At the r2SCAN meta-GGA level, an O vacancy near the interfaces of HfO₂ over SiO₂ on Si(001) (4.6 Å from the second SiO₂/HfO₂ interface, numbered 3, into amorphous HfO₂, 3 Hf bonded) (remark: one site in one model; one charge is only metastable; includes a wider rearrangement of the stack; not converged with the cell's size; a lower structure may be missing; the same calculation in HSE06 missed its lab check) shows a thermodynamic transition level ε(+2/+1) relative to the Si valence band maximum of 0.90 eV.
According to HSE06 on r2SCAN geometries, an O atom (bonded to 2 In and 1 Zn; 3.42 Å from the defect) at an O vacancy (charge 0; the missing O was bonded to 3 In and 1 Zn; nearest metals In at 2.1 Å, In at 2.1 Å, Zn at 2.6 Å, In at 2.9 Å and Zn at 3.7 Å) in In-Ga-Zn oxide (amorphous, 10:1:1 metal atomic ratio) (remark: such values missed their lab check; a learned potential made the glass) has an oxygen-17 quadrupolar coupling C_Q of 4.68 MHz.
According to r2SCAN+rVV10, a Hf atom (in Cl3Hf; bonded to 3 Cl, and to As of the surface) of the adsorbed product of the step HfCl4 → HfCl3* + Cl* on bare InAs(110) (coverage 0.64 per nm²) (remark: the product may have lower forms) has a min. Hf-Cl bond distance of 2.29 Å, a maximum bond distance r_max(Hf–Cl) of 2.34 Å, a Hf–As bond length to the surface of 2.57 Å and a height above the topmost non-hydrogen atom of the adsorbate-free surface of 1.6 Å.
According to HSE06 hybrid DFT, an As vacancy near the interface of pseudomorphic In0.5Al0.5As on In0.5Ga0.5As(001) (8.1 Å into the In0.5Al0.5As from interface 2, at a site bonded to 2 Al + 2 In) (remark: one site in one model; this method missed its lab check) has an isotropic Al-27 hyperfine coupling constant of the atom with the largest spin density, charge state -2 of 276.7 MHz.
At the r2SCAN on HSE06 geometries level, the W interstitial in zinc-blende Si₀.₅Ge₀.₅ [#216] (ordered alloy, +1 charge state, total spin 1/2, near-C3v symmetry) (remark: sensitive to the k-mesh) shows a total spin population on the Ge atoms of 0.47 electrons, a total spin population on the Si atoms of 0.24 electrons and a total spin population on the W atoms of 0.29 electrons.
At the GGA-PBEsol level, polar Pca2₁ HfO₂ containing Gd on 12.5% of cation sites together with compensating O-site vacancies on 3.12% of O sites ((111) film, 0% epitaxial strain, one Hf₂₈Gd₄O₆₂ SQS supercell) (remark: not checked against measurements; 4f levels left out) shows a calculated bandgap (counting any defect levels) of 3.81 eV.
According to GGA-PBEsol, the band of the bend of OH bonded to Ga and In (the highest in wavenumber of 4 such; one mode per cell) at the reacting site before the step O-H* + WF6 → O-WF5* + HF on OH-terminated amorphous InGaZnO₄ (6.9 OH nm⁻²) (1.2 nm² surface cell) (remark: such values missed their lab check in r2SCAN+rVV10; one small patch, and a learned potential made the glass) has a harmonic normal-mode frequency of 1073 cm⁻¹.
At the r2SCAN+rVV10 level, the band of the O-H stretch of hydrogen-bonded OH bonded to three Al (the 2nd highest in wavenumber of 3 such; one mode per cell) at the reacting site after the step O-H* + SiMe3(NMe2) → O-SiMe3* + HNMe2 on hydroxylated α-Al2O3(1-102), with 4.1 terminal OH and 4.1 bridging OH per nm² (1.2 nm² cell) (remark: the product may have lower forms) shows an average length of the stretching bonds of 1.009 Å, a Cartesian IFC between the bonded atoms in the bond direction of 30.2 eV/Å² and a hydrogen-to-oxygen distance in the hydrogen bond of 1.68 Å.
At the binary-encounter-Bethe (BEB) theory on G0W0 levels//ωB97X-D3(BJ) level, gaseous InMeBr2 (name: dibromo(methyl)indium) (remark: not checked against measurements) shows a Maxwellian-averaged ionization rate coefficient at an electron temperature of 2 eV of 5.2e-16 m³/s, a Maxwellian-averaged ionization rate coefficient at an electron temperature of 3 eV of 4.2e-15 m³/s, a Maxwellian-averaged ionization rate coefficient at an electron temperature of 5 eV of 2.6e-14 m³/s and a Maxwellian-averaged ionization rate coefficient at an electron temperature of 10 eV of 1.2e-13 m³/s.
According to r2SCAN meta-GGA, α-Ga₂O₃:Ta (R-3c) with 1.56% of Ga replaced by Ta (6.5 × 10^20 cm^-3) (periodic charge-neutral dopants, lattice of the undoped crystal from r2SCAN, site point group 1, no spin-orbit coupling) (remark: not checked against measurements; another form is close in energy, and other methods may prefer it) has a Fermi level relative to the conduction band minimum of 0.869 eV.
According to RPBE, a Si dangling bond (backed by two Si and one Ge, a centre of the Pb family) near the interface of SiO₂ on Si₀.₅Ge₀.₅(001) pseudomorphic to Si (0.9 Å into the Si0.5Ge0.5 from interface 1, total charge 0, reaction: Si• + HF → Si-F + H) (remark: one path at one site in one model; the released atom ends up bonded, not free; an end point may not be fully relaxed; more than one step, with one saddle converged; not checked against measurements) has a barrier for the forward reaction of 1.10 eV.
According to r2SCAN+rVV10, HNMe2 adsorbed on GaAs(110), with one OH on each top Ga and one H on each top As (coverage 0.74 per nm², intact) (remark: the surface is metastable, as it has a lower form; at best metastable, as a reacted form is lower in r2SCAN+rVV10; a bond of the surface opens) has a surface distortion energy of 1.29 eV, an energy cost of distorting the adsorbate from its free geometry to its adsorbed geometry of 0.05 eV, a ΔE_int of the deformed adsorbate and slab of -2.33 eV and a change in nonlocal dispersion energy on adsorption of -0.23 eV.
At the ωB97M-V/SMD//B3LYP-D4 level, H₃PO₄-assisted aqueous Si–N bond hydrolysis at Si(OH)₂-NH in the cyclic silicon nitride cluster model Si(OH)₂NH(SiH₂NH) (explicit solvation by 3 further H2O, 1 mol dm⁻³ etchant, by an associative mechanism) (remark: this method missed its lab check; ωB97M-V's Si-N barriers are far below those from measured etch rates) shows a solvation part of ΔG_act (continuum model, T = 25 °C) of -108.3 kJ mol⁻¹.
At the GGA-PBEsol level, the band of the Si-O stretch of O bonded to Hf and Si (mixed with the Hf-O stretch of O bonded to Hf and Si; one mode per cell) at the reacting site before the step O-HfCl3* + O → O-HfOCl2* + Cl (earlier: HfCl4 binds at O-H and loses Cl as HCl) on α-cristobalite SiO2(101) with 4.9 single silanols per nm² (1.6 nm² cell) shows an average length of the stretching bonds of 1.629 Å.
At the r2SCAN+rVV10 level, one N2 molecule in GeSe in the amorphous state (at one cell's bottleneck, in a ring of 8 Ge and 7 Se atoms, centred 2.31 Å from the nearest atom of the undisturbed glass, closest contact N to Ge 2.74 Å) (remark: not checked against measurements; a learned potential made the glass; bonds of the glass change; a lower path may be missing) shows an energy barrier for permeation from the gas phase to the highest saddle point on the most favourable path through the glass of 1.86 eV, a diffusion activation energy ED (maximum along the most favourable pathway through the glass, measured from the most stable site) of 1.45 eV and a permeation-barrier zero-point correction ΔE_ZPE of 0.04 eV.
According to ωB97M-V//ωB97X-D3(BJ), the ligand redistribution MoO₂F₂(g) + SiH₂I₂(g) → MoO₂FI(g) + SiH₂FI(g) (remark: not checked against measurements) has a ΔH‡ (298 K, singlet path, vs. separated reactants) of 40.1 kJ mol⁻¹.